Computed values

WMo3Te8 [Pmm2, #25] by optB88-vdW -> hole effective mass mh* harmonically averaged over directions 1.304 m_e
NaLaZr2O6 [I-42m, #121] by DFT (r2SCAN) -> hole effective mass mh* harmonically averaged over directions 1.252 m_e